When orthorhombic MoFe2B4 (001) in Immm, orthorhombic (18.8 Å slab) is calculated with r2SCAN, the DOS within ~0.2 eV of EF is 0.381 states/eV per atom, the spin polarisation near the Fermi level is -43.40 % and the largest on-site spin moment is 2.115 Bohr magnetons.